{"compound": "tetragonal WNi₇", "space_group": "I4/mmm", "method": "DFT (PBEsol)", "DOS within ~0.2 eV of EF [states/eV per atom]": 1.006}
{"compound": "Nb2C", "space_group": "P-3m1", "method": "DFT (LDA)", "DOS within ~0.2 eV of EF [states/eV per atom]": 0.492, "average electron speed at the Fermi level [10⁵ m/s]": 2.896}
{"compound": "tetragonal ScPt₂Ag", "space_group": "P4/mmm", "method": "hybrid DFT (HSE06)", "DOS within ~0.2 eV of EF [states/eV per atom]": 0.131}
{"compound": "orthorhombic TaMoAsP", "space_group": "Imm2", "system": "+1.5% uniaxial strain along [100]", "method": "MS-B86bl", "DOS within ~0.2 eV of EF [states/eV per atom]": 0.374, "average electron speed at the Fermi level [10⁵ m/s]": 4.907}
{"compound": "FeCl2F6", "space_group": "R-3", "method": "DFT (LDA)", "remark": "doubtful: the average over energy may be far from the value at the Fermi level itself, and can even change the other way", "DOS within ~0.2 eV of EF [states/eV per atom]": 0.518}
{"compound": "tetragonal Lu₄ZrAg₅", "space_group": "P4/mmm", "method": "DFT (r2SCAN)", "DOS within ~0.2 eV of EF [states/eV per atom]": 0.756, "arithmetic mean of the Voigt and Reuss shear moduli [GPa]": 29.20, "Hill Young's modulus EH [GPa]": 78.73, "C11 [GPa]": 110.4, "C12 [GPa]": 75.02, "C13 [GPa]": 73.63}
{"compound": "LaPd", "space_group": "Cmcm", "method": "vdW-DF3-opt2", "DOS within ~0.2 eV of EF [states/eV per atom]": 0.756, "average electron speed at the Fermi level [10⁵ m/s]": 4.806}
{"compound": "tetragonal NbCo₄Al₃", "space_group": "I4/mmm", "system": "+2% biaxial strain in the (001) plane", "method": "SCAN+rVV10", "DOS within ~0.2 eV of EF [states/eV per atom]": 0.347, "spin polarisation in the vicinity of the Fermi level [%]": 33.08, "largest local magnetic moment (spin contribution) [Bohr magnetons]": 0.799}